DFT results

crystal  symmetry  case  method  density of states within about 0.4 eV of the Fermi level [states/eV per atom]
HfZr3CN3  No. 99  tungsten-on-zirconium substitution (W(Zr)) (next to 6 N), substitution level 1/12  r2SCAN+SOC  0.288